With r2SCAN, we obtain for BaFeAsO (P4/nmm) (remark: has imaginary modes) a largest imaginary phonon frequency of -29 cm-1 and a max. phonon frequency of 440 cm-1. With r2SCAN+rVV10, we obtain for monoclinic Ga2TeS2 (Cc) (temp. 600 K) a phonon thermal conductivity (κ_ph) of 2.0 W m⁻¹ K⁻¹, a κ_L (isotopically pure) of 2.0 W m⁻¹ K⁻¹, a lattice thermal conductivity including grain-boundary scattering (100 nm grains) of 1.3 W m⁻¹ K⁻¹, a lattice thermal diffusivity of 1.2 mm²/s, a volumetric specific heat at constant volume of 1.60 MJ/(m³ K) and a heat-capacity-weighted anharmonic linewidth (% of frequency) of 4.0.